Computed values

According to LAK on r2SCAN geometries, a Zn atom (bonded to 4 O at 1.97 to 2.02 Å) in InGaZnO4 quenched into the amorphous state at 270 K ps⁻¹ (quenched structure 2, no defects) (remark: such values missed their lab check; a learned potential made the glass) has a C_Q(⁶⁷Zn) of 13.5 MHz.